First-principles data

Task: estimate the r²SCAN result for tetragonal AuLaYZn(110) surface [P4mm] (7.7-Å-thick slab).
Answer: average nearest-neighbor distance 3.028 Å, z$_{max}$ − z$_{min}$ of the slab's atomic positions 5.198 Å and smallest interatomic separation 2.911 Å

Task: estimate the rSCAN result for tetragonal Ag$_{2}$SrTe$_{2}$(100) surface [I4/mmm] (8.4-Å-thick slab).
Answer: E$_{vac}$ − E$_{CBM}$ 3.5 eV

Task: estimate the r²SCAN result for orthorhombic Cr$_{2}$Pt$_{8}$V [Immm].
Answer: atomic volume 15 Å^3/atom

Task: estimate the r²SCAN result for an I$_{\mathrm{Cl}}$ center in a sheet of Cl$_{2}$HfS$_{2}$ (1 out of 12).
Answer: E$_{vac}$ − E$_{CBM}$ 4.2 eV

Q: What does GGA-PBEsol give for a neutral Zr$_{\mathrm{Rh}}$ center in tetragonal RhRuZr$_{4}$ [P4/mmm] (24-atom supercell)?
A: The average DOS within approximately ±0.4 eV of the Fermi level is 0.973 states/eV per atom.

Q: What does GGA-PBEsol give for rhombohedral CaINSr(11-20) surface [R-3m] (5.8-Å-thick slab)?
A: The surface formation energy is 0.7 J m-2.

Q: What does TM give for the (101) surface of In2AlTe4 [I-42m] (17.0 Å film) (remark: doubtful: it includes the strain energy of another functional's geometry)?
A: The surface formation energy is 0.3 J m-2.

Q: What does HSE06 give for the (100) surface of KHBr2 [I4/mcm] (3.6 Å film)?
A: The z$_{max}$ − z$_{min}$ of the slab's atomic positions is 1.844 Å and the smallest interatomic separation is 1.703 Å.

Task: estimate the LDA result for elpasolite CrF$_{6}$K$_{2}$Na(110) surface (5.8-Å-thick slab).
Answer: E$_{vac}$ − E$_{CBM}$ 2.6 eV

Q: What does HISS give for tetragonal AlInN$_{4}$Sc$_{2}$(110) surface [P4mm] (8.9-Å-thick slab)?
A: The E$_{vac}$ − E$_{CBM}$ is 2.1 eV.

Q: What does HSE06 give for the (100) surface of CoNiGe [Pmc21] (9.4 Å film)?
A: The net magnetic moment μ is 0.7 μB/atom.

Q: What does PBE0 give for orthorhombic Ag$_{3}$AsS$_{4}$ [Pmn2$_{1}$] (remark: doubtful)?
A: The calculated maximum gap around the Fermi energy is 2.339 eV.